Simulation summary

Crystal & Space group & System & Method & Energy to give off solid Ni by the RPA [eV per Ni atom] \\
\hline
NiPdSi & #129 & reaction: release_Ni & the RPA on a reaction (on r²SCAN's orbitals) & 0.78 \\